DFT results

* amorphous-phase Ga2O3, Ga atom (bonded to 4 O; 3.87 Å from the defect) at an O vacancy (charge 0; the missing O was bonded to 4 Ga; nearest metals Ga at 1.5 Å, Ga at 1.8 Å, Ga at 2.3 Å, Ga at 2.3 Å and Ga at 3.4 Å): r2SCAN (remark: such values missed their lab check; a learned potential made the glass) gallium-71 quadrupolar coupling C_Q 13.7 MHz, electric-field-gradient (EFG) asymmetry η 0.66
* single Cu adatom on a single pseudomorphic layer of Nb on Ta(110): r2SCAN+rVV10 (remark: this method missed its lab check on metal adatoms; the added element's arrangement is assumed) energy change on adsorbing an isolated atom on the surface (negative if bound) -3.734 eV
* gas-phase dissociative electron attachment e⁻ + CH2NHMe → CH2=NH + CH3⁻, parent molecule: methylaminomethyl radical: PBE0-D3(BJ)//ωB97X-D3(BJ) (remark: not checked against measurements) thermochemical threshold E_th(0 K) 1.12 eV
* (CH3)2NNH2 adsorbate on Cu(111): rev-vdW-DF2 (remark: this method missed its lab check on binding energies) harmonic-oscillator adsorption free energy at 10 Pa, 200 °C 0.43 eV, harmonic-oscillator adsorption free energy at 10 Pa, 300 °C 0.70 eV, harmonic-oscillator adsorption free energy at 10 Pa, 400 °C 0.96 eV
* 2H-MoSe2 (P63/mmc) with P on 1.56% of the Se sites (5.0×10²⁰ cm⁻³), bulk layered crystal, periodic array of neutral dopants, at the undoped r2SCAN+rVV10 lattice, no spin-orbit coupling: TASK on r2SCAN+rVV10 geometries (remark: the same calculation in HSE06 missed its lab check) theoretical hole-induced band gap change in the pristine host (jellium model, equal carrier density) 0.005 eV
* adsorbed cyclo-CCHCHCHCHCH on hexagonal MoSi2(10-11) with Si termination: rev-vdW-DF2 shortest C-Si distance (adsorbate C, surface Si) 1.88 Å, maximum C–C bond distance in the adsorbate 1.41 Å
* amorphous indium gallium zinc oxide with an atomic ratio of In:Ga:Zn = 1:2:1, O atom (bonded to 2 In and 1 Ga; 3.29 Å from the defect) at interstitial H (charge -1; as H on metal; nearest metals Zn at 1.6 Å, Ga at 1.8 Å, In at 3.1 Å, Ga at 3.2 Å and Ga at 3.2 Å): LAK on r2SCAN geometries (remark: such values missed their lab check; a learned potential made the glass; usually not the lowest form at this charge) ¹⁷O quadrupolar coupling constant C_Q 4.76 MHz
* NH2* on Mo(110) with C5H5 preadsorbed at 2.3 nm⁻², cell cross-section 1.75 nm^2: rev-vdW-DF2 shortest N-Mo distance (adsorbate N, surface Mo) 2.18 Å, r(N–H) within the adsorbate 1.02 Å
* H-Si(111) surface, reaction SiHCl3(g) + H* → SiHCl2* + HCl(g) (exchange with a surface group; the two bonds swap partners) at a surface Si atom, slab area 1.15 nm² per cell: r2SCAN+rVV10 change in the supercell dipole moment along the outward surface normal from the pre-reaction surface to the TS -0.45 e Å, q_Hirshfeld(reacting H) at the TS -0.02 e, q_Hirshfeld(reacting Cl) at the TS -0.20 e, change in slab dipole per cell along the outward normal from before to after the step, once any volatile product has left -0.17 e Å
* Ir_2 on clean TiC(100): r2SCAN+rVV10 (remark: this method missed its lab check; reactions weren't searched for, so a lower one may exist) energy of the surface-bond-breaking configuration relative to the lowest-energy intact configuration 0.13 eV
* Ca-doped polar orthorhombic HfO2 (Pca2₁) with Ca on 3.12% of cation sites and charge-compensating vacancies on 1.56% of O sites, at zero stress, single quasirandom Hf31CaO63 supercell without domain walls, tensor axes: 1 long axis, 3 along P (P = 0 in fluorite): r2SCAN+rVV10 clamped-ion piezoelectric coefficient e33 0.58 C/m², ion-relaxation contribution to e33 -1.88 C/m², elastic stiffness coefficient C33, clamped-ion contribution 444 GPa
* clean Pt(111) surface, reaction Si(nPr)(OMe)3 → Si(nPr)(OMe)2* + OMe* (Si(nPr)(OMe)3 = trimethoxy(propyl)silane), simulation cell cross-section 1.07 nm²: r2SCAN+rVV10 (remark: its electronic state is in doubt) d_TS(Si–O) of the bond cleaved in the reaction 2.30 Å, lower bound on the imaginary frequency of the transition state 90 cm-1
* gaseous BMe2(NSi2H6)⁺, doublet, cation of: (disilylamino)dimethylborane: ωB97X-D3(BJ) center–ligand internuclear distance R(B–C) 1.570 Å, B–N distance 1.452 Å, angle subtended at B by two C atoms 124 °, θ_C-B-N 118 °
* clean Ru(0001) surface, surface Ru atom (bonded to H and 9 Ru, and to C of the adsorbate; 0.1 Å above the adsorbate-free surface's top heavy atom) beside reacted MeCHO (split into C2H3O (on Ru) and H (on Ru)), adsorption density 0.99 nm⁻²: RPBE ΔSCF on r2SCAN+rVV10 geometries (remark: other products may be lower) binding energy of the Ru 3d5/2 photoemission line (zero at the Fermi level, calibrated using one measured line) 279.80 eV, Ru 3d5/2 BE shift from the substrate signal -0.19 eV
* otherwise bare Si(001)-(2×1), reaction Cl* + H* → HCl(g) (recombinative desorption) at facing atoms of two dimer rows (Ge-Cl and Ge-H), periodic surface cell, 2.36 nm²: transition-state theory on HSE06-D3(BJ)//r2SCAN+rVV10 (remark: r2SCAN+rVV10 missed its lab check on barriers; a state with two lone dangling bonds may have a lower, spin-polarized form; the products lie above the transition state) log₁₀ of the first-order rate constant for barrier crossing at 400 °C, in s⁻¹ 3.0, log₁₀ of the first-order rate constant for barrier crossing at 600 °C, in s⁻¹ 5.4, log₁₀ of the first-order rate constant for barrier crossing at 800 °C, in s⁻¹ 6.9, log₁₀ of the first-order rate constant for barrier crossing at 1000 °C, in s⁻¹ 8.0
* Al3Sc (Pm-3m), free-standing 0.94 nm thick (111) film, [10-1] transport, 4 ML slab, 300 K: r2SCAN (remark: not checked against measurements) G_ball/W (ΔE_F = -0.2 eV) 4.51 G₀/nm, G_ball/W (ΔE_F = -0.1 eV) 5.47 G₀/nm, G_ball/W (ΔE_F = +0.1 eV) 5.60 G₀/nm, G_ball/W (ΔE_F = +0.2 eV) 4.84 G₀/nm
* gas-phase reaction AlMe2(NH2) → AlMe(NH2) + Me: a collision-limit estimate on CCSD(T)//PBE0-D3(BJ) (remark: not checked against measurements) common logarithm of an upper bound on the high-pressure-limit rate constant in s⁻¹ at 200 °C -20.0, common logarithm of an upper bound on the high-pressure-limit rate constant in s⁻¹ at 300 °C -13.3, common logarithm of an upper bound on the high-pressure-limit rate constant in s⁻¹ at 400 °C -8.6
* amorphous indium gallium zinc oxide with an atomic ratio of In:Ga:Zn = 1:1:2, O atom (neighbours Zn at 1.90 Å (which has 4 O), Zn at 1.94 Å (4 O), Zn at 2.06 Å (4 O), In at 2.28 Å (4 O); 3.19 Å from the defect) at an O vacancy holding one H (charge 0; as H on metal; the missing O was bonded to 1 In and 2 Zn; nearest metals In at 1.6 Å, Zn at 2.2 Å, Zn at 2.4 Å, Zn at 3.1 Å and Ga at 3.4 Å): LAK on r2SCAN geometries (remark: a learned potential made the glass; it may ionize in a larger cell; this form is never the stable one in HSE06) atomic s spin population ρ_s in the PAW sphere 0.007 electrons, p contribution to the atom's net spin in its projector augmented-wave (PAW) sphere 0.078 electrons
* solid C12H24Si3 (SMILES C[Si](C)(C)C#C[Si](C)(C)C#C[Si](C)(C)C), molecular crystal, space group Fdd2, 2 formula units per primitive cell: r2SCAN-D4//rev-vdW-DF2 (remark: the same calculation in rev-vdW-DF2 missed its lab check on differences between like compounds) ΔE_sub (static, no vibrations) 102.9 kJ mol⁻¹, heat of sublimation at 298 K (approximated as static energy − 2RT) 97.9 kJ mol⁻¹, D4 vdW part of the vibrationless sublimation energy 69.6 kJ mol⁻¹
* gas-phase reaction [Lu(NMe2)3]2 → 2 Lu(NMe2)3: a collision-limit estimate on ωB97M(2)//PBE0-D3(BJ) (remark: not checked against measurements) common logarithm of an upper bound on the high-pressure-limit rate constant in s⁻¹ at 200 °C -11.6, common logarithm of an upper bound on the high-pressure-limit rate constant in s⁻¹ at 300 °C -6.2, common logarithm of an upper bound on the high-pressure-limit rate constant in s⁻¹ at 400 °C -2.4
* the gas-phase dissociative electron attachment e⁻ + Ir(OH)3 → Ir(OH)2 + OH⁻: PBE0-D3(BJ)//ωB97X-D3(BJ) (remark: not checked against measurements; a ground state's spin is unsure) thermochemical threshold E_th(0 K) 1.66 eV
* gas-phase dissociation SiMe2Br⁻ → SiMe2 + Br⁻: ωB97M-V//ωB97X-D3(BJ) (remark: not checked against measurements) energy change on dissociation at 0 K 1.43 eV
* amorphous In-Zn oxide (In:Zn = 2:1), O atom (bonded to 3 In; 3.46 Å from the defect) at interstitial H (charge -1; as H on metal; nearest metals In at 1.8 Å, In at 1.9 Å, Zn at 2.9 Å, In at 3.0 Å and Zn at 3.4 Å): LAK on r2SCAN geometries (remark: such values missed their lab check; a learned potential made the glass; usually not the lowest form at this charge) ¹⁷O quadrupolar coupling constant C_Q 4.80 MHz
* the gas-phase ion-pair formation e⁻ + AlCl(OH)2 → AlCl(OH)⁺ + OH⁻ + e⁻: ωB97M-V//ωB97X-D3(BJ) (remark: not checked against measurements) thermochemical threshold E_th(0 K) 11.25 eV